Computed values

monoclinic AgAuGa2Se4 (P2/m, no. 10)
functional: MACE-MPA-0+D3(BJ) (machine-learned potential)
shear modulus (VRH average): 5.47 GPa
Young's modulus E in the Hill approximation: 14.63 GPa
max. Γ phonon freq. (computed cell): 259.2 cm⁻¹
E_mix (ref. AuGaSe2 and AgGaSe2, both P42/m): -0.869 meV/atom
Poisson's ratio from the Hill-averaged bulk and shear moduli: 0.337
longitudinal sound speed in the polycrystalline material: 2.009 km/s

tetragonal Sc5Y3N8 (P4mm, no. 99)
functional: HSE06
calculated band-gap energy: 0.99 eV

trigonal SnHgS2 (P3m1, no. 156)
functional: AFQMC
E_coh per atom: 2.827 eV per atom

Se5S3 (P1)
functional: HSE06+D3
remark: without LO-TO splitting
maximum zone-center phonon frequency (no LO-TO splitting): 421 cm⁻¹

tetragonal Fr2AsIBr4 (I4mm, no. 107)
functional: DD-r²SCANH
calculated band-gap energy: 4.36 eV

trigonal Ga3AlAsSb3 (P3m1, no. 156), -1% uniaxial strain along [11-20]
functional: LDA
electronic density of states near the Fermi level (within about 0.2 eV): 0.039 states/eV per atom
E_strained − E_unstrained: 0.746 meV/atom
uniaxial stress (tension positive): -0.920 GPa

Be4CdZn3Se8 (P3m1)
functional: HSE06
calculated minimum direct band gap: 2.571 eV

Hf2Zn2Sn (Cmmm)
functional: vdW-DF3-opt1
V/N: 18.0 Å3/atom